Calculated properties

According to DFT-r2SCAN, MgAg3Al2 in P-3m1 (no spin) has a heat of formation of -0.08 eV per atom.
At the DFT-r2SCAN level, tetragonal RbCd<sub>2</sub>SnP<sub>3</sub> in P4<sub>2</sub>/mmc shows a heat of formation of -0.24 eV per atom.